Crystal, Space group, Case, Method, Remark, Result
"lanthanum-doped Hf0.5Zr0.5O2 in the polar Pca2_1 phase, La on 6.25% of cation sites with compensating V_O on 1.56% of O sites", -, "-2% biaxial strain relative to the polar phase's (001) plane, lowest-energy orientation for this phase, one Hf15Zr15La2O63 SQS cell", r²SCAN+rVV10, -, ECN(O) 3.3; average first-shell bond length of O 2.138 Å
Si on Ti's site in a stack of monoclinic HfO2(010) between TiN(001) electrodes with 3.7 more O per nm², -, "in the electrode's outer plane at interface 1, at a site bonded to 5 N + 1 O, 9.4×10¹³ per cm²", LAK, one site in one model; not checked against measurements, "defect formation energy at the Fermi level of the electrode, relative to Si and hcp Ti 3.28 eV"
clean GaN(10-10) surface, -, "surface Ga atom (bonded to 3 N, and to N of the adsorbate; level with the adsorbate-free surface's top heavy atom; Ga-N 1.87 to 1.98 Å, Ga-adsorbate N 2.04 Å; one of 2 alike) beside the adsorbed product of the step Hf(NMe2)4 → Hf(NMe2)3* + NMe2*, adsorbed at an areal density of 1.01/nm²", r²SCAN ΔSCF on r²SCAN+rVV10 geometries, "its lab check passed, but had no case like this; its calibration, in a metal, may not carry over; the product may have lower forms", Ga 2p3/2 XPS binding energy referred to the vacuum level of the surface before adsorption and calibrated to a single measured peak 1121.65 eV
4H-SiC, P63mc, "W on Si's site, in its lowest form at each charge", r²SCAN, not checked against measurements, "V_rel (q = 0) 7.9 Å³; dE_f/dε for biaxial strain in the (001) plane, tension positive, q = 0 -244 meV/%; ∂E_form/∂ε for [100] uniaxial loading with free lateral relaxation, tensile strain positive, charge 0 -98 meV/%"